DFT results

Mo(111)-mediated cleavage of adsorbed cyclo[CH(O)CHCHCHCH] into surface-bound C5H5 and O fragments by r2SCAN+rVV10//rev-vdW-DF2 (remark: not checked against measurements) => reaction energy E_rxn, non-interacting separate adsorbates -1.45 eV